According to DFT-HSE06, a carbon–magnesium defect pair (CB–MgB) in h-BN (P6_3/mmc) (at the measured lattice, charge -1, spin 1/2, about C1 symmetry, nucleus: B with 3 N at 1.38 to 1.51 Å, 2.59 Å from the atom with the most spin) (remark: this charge is never the stable one; in a test radical the isotropic part was over 25% off the all-electron value) has a ¹¹B isotropic HFCC of 2.90 MHz and an A_dip(¹¹B) (A∥ = A_iso + 2A_dip) of 1.97 MHz.